DFT results

| Formula | Symmetry | Functional | Result |
|---|---|---|---|
| CuRuTaO6 | P42nm | HSE | theoretical energy gap 1.40 eV |
| C4H4Br2O2 | Pbca | r2SCAN+rVV10 | effective mass of electrons 1.80 m_e |
| Hf3Ni5 | Cmcm | r²SCAN | orbital-resolved DOS at EF for Hf 5d (eV⁻¹ per Hf atom) 0.82; orbital-resolved DOS at EF for Ni 3d (eV⁻¹ per Ni atom) 0.30 |
| La2PtCu3As4 | P-4m2 | r²SCAN | atomic volume 18.7 A^3/atom |
| Ni2FeTe3 | P21/m | r2SCAN+rVV10 | 3d-projected electron count per Ni site in the occupied bands 8.9; occupied Ni 3d band center relative to the Fermi level -2.11 eV; 3d-projected electron count per Fe site in the occupied bands 6.6; occupied Fe 3d band center relative to the Fermi level -3.29 eV; 5s-projected electron count per Te site in the occupied bands 1.9; occupied Te 5s band center relative to the Fermi level -11.81 eV |
| Zr4Ru2In5 | P2/m | r²SCAN | C44 60.6 GPa; C55 42.6 GPa; C66 59.3 GPa; C15 -19.1 GPa; C25 0.3 GPa; C35 10.3 GPa |
| CsLiMoF6 | C2 | r2SCAN+U | Curie point 0.43 K; TMF 0.63 K; Curie–Weiss θ 0.63 K; magnon bandwidth 0.25 meV; spin-wave stiffness 0.72 meV Å²; Aex 0.00 pJ/m |
| LuNiF6 | C2/m | r2SCAN+U | Curie–Weiss θ 4.2 K |
| YTaPd6 | P4/mmm | r²SCAN | unscreened plasma frequency 2.17 eV; root-mean-square Fermi velocity 2.93 ×10⁵ m/s; interconnect figure of merit ρλ 41.6 ×10⁻¹⁶ Ω m²; lowest plasma frequency ωp 1.97 eV; maximum plasma energy ħω_p 2.26 eV; resistivity–mean free path product along the best axis 35.1 ×10⁻¹⁶ Ω m² |
| MnInF4 | P-1 | r2SCAN+U | electric field gradient (EFG) Vzz at indium nuclei -16.6 ×10²¹ V/m²; asymmetry parameter η of the In EFG tensor 0.34; magnitude of e²qQ/h at the In site 309 MHz; highest nuclear quadrupole resonance frequency of indium 51.0 MHz |
| Ta2V3Ga | R-3m | r²SCAN | average Ta Bader charge 0.29 e; average V Bader charge 0.13 e; average Ga Bader charge -0.98 e |
| Cs3KMn2Br8 | P-3m1 | r2SCAN+U+rVV10 | magnitude of e²qQ/h at the Mn site 25.9 MHz; highest nuclear quadrupole resonance frequency of manganese 7.78 MHz |
| Pd9CuGa2 | P4/mmm | r²SCAN | CIE 1976 lightness 84; CIE 1976 a* coordinate -2; b* 6; CIELAB chroma 6 |
| AuH3SI3 | Pc | r2SCAN+rVV10 | electric field gradient (EFG) Vzz at sulfur nuclei -12.4 ×10²¹ V/m²; asymmetry parameter η of the S EFG tensor 0.36; magnitude of e²qQ/h at the S site 20.7 MHz; highest nuclear quadrupole resonance frequency of sulfur 10.6 MHz |
| La3Ga3Al8 | Immm | r²SCAN | average Bader volume per La atom 23.0 Å³; average Bader volume per Ga atom 23.1 Å³; average Bader volume per Al atom 19.5 Å³ |
| BaLa2Si6 | P6/mmm | r²SCAN | average Ba Bader charge 1.11 e; average La Bader charge 1.42 e; average Si Bader charge -0.66 e |